DFT results

[DFT-HSE06] monoclinic Mg3S2Se4Zn3 [Cm, No. 8], +2% uniaxial strain along [010], other dimensions held: average nearest-neighbour interatomic distance = 2.445 Å, smallest first-neighbour distance of selenium = 2.464 Å, longest Se bond length in the first coordination shell = 2.607 Å
[DFT-r2SCAN] zinc blende indium monophosphide [F-43m, No. 216], +1.2% shear strain between [110] and [001]: average nearest-neighbour interatomic distance = 2.552 Å, smallest first-neighbour distance of phosphorus = 2.552 Å, longest P bond length in the first coordination shell = 2.562 Å
[rVV10] triclinic C2HgN2S2 [P-1, No. 2], on the lattice of MnC2N2S2: average nearest-neighbour interatomic distance = 1.455 Å, mean distance between the mercury site and the 2 closest atoms = 2.213 Å
[DFT-r2SCAN] tetragonal CdK2Se4Si [I-42m, No. 121], on the lattice of Ag2CdSiSe4: average nearest-neighbour interatomic distance = 2.384 Å, mean distance between the potassium site and the 4 closest atoms = 2.771 Å
[DFT-r2SCAN] MoPt [Pmma], +3.6% shear strain between [010] and [001]: average nearest-neighbour interatomic distance = 2.729 Å, smallest first-neighbour distance of platinum = 2.729 Å, longest Pt bond length in the first coordination shell = 2.872 Å
[r²SCAN+D3(BJ)] beta-gallium monotelluride, +2.4% uniaxial strain along [1-100], other dimensions held: average nearest-neighbour interatomic distance = 2.552 Å, smallest first-neighbour distance of tellurium = 2.674 Å, longest Te bond length in the first coordination shell = 2.690 Å
[DFT-PBEsol] tetragonal Ga2Ir2Sc [I4/mmm, No. 139], on the lattice of LaIr2Ga2: average nearest-neighbour interatomic distance = 2.635 Å, mean distance between the scandium site and the 16 closest atoms = 3.286 Å
[DFT-r2SCAN] TiMoC [R-3m], on the lattice of TiNbC: average nearest-neighbour interatomic distance = 2.131 Å, mean distance between the molybdenum site and the 3 closest atoms = 2.149 Å